Calculations on Sc5YN6 [P4/mmm] with PBEsol0 yield a calculated band gap of 1.5 eV.
With PET-OMAD-S (machine-learned potential), we obtain for Zr7TiSi8 [Cm] (remark: without LO-TO splitting) a highest zone-center phonon frequency of 418 cm⁻¹.
Calculations on rutile tungsten dioxide [P42/mnm] (at 4.5 GPa) with r2SCAN yield a change in volume of -1.374 %.
With EAM (force field), we obtain for Ni4CoFe [P21/m] a volume of 11 Å³ per atom.
Calculations on RhCo3Ni2Al6 [I4/mmm] with PBEsol yield a bulk modulus of 187 GPa.
With HSE12s, we obtain for CS2 [P63/mmc] a calculated band gap of 0.0 eV.
With HSE06+D3(BJ), we obtain for Ta2PtTe6 [C2/m] a density of states within about 0.2 eV of the Fermi level of 0.332 states/eV per atom.
With PBEsol, we obtain for HfGaCr3Se8 [R3m] (spins up-up-down) a mean distance to the nearest neighbour of 2.463 Å.
With PBEsol, we obtain for Rh3Co3Ti2 [R-3m] a density of states within about 0.2 eV of the Fermi level of 1.199 states/eV per atom.
With r2SCAN+D3(BJ), we obtain for C30H20OS [P-1] a mean electron effective mass of 2.36 electron masses.
Calculations on PtCo4V2GeSi4 [I4mm] (at 10 GPa) with SOGGA yield a net magnetic moment of 0.2 μB per atom.
With PET-OMat-S (machine-learned potential), we obtain for Al5Ni2IrCo2 [Amm2] a lowest optical phonon at the zone centre (negative if imaginary) of 53.86 cm⁻¹.